DFT results

Crystal; Symmetry; Functional; Remark; Mixing enthalpy with respect to Pc AgHgPS4 and Pc AgHgPSe4 [meV/atom]
Hg2Ag2P2Se7S; P1; r2SCAN+SOC; doubtful: it includes the strain energy of another functional's geometry; 2.191